Calculated properties

rev-vdW-DF2 gives SiH2I2 on a (2×2)-O overlayer at hcp hollows on Ru(0001), θ_O = 1/4 ML (molecularly adsorbed at 0.99 per nm²) (remark: at best metastable, as a reacted form is lower in r2SCAN+rVV10) a shortest bond from adsorbate I to surface Ru of 2.69 Å.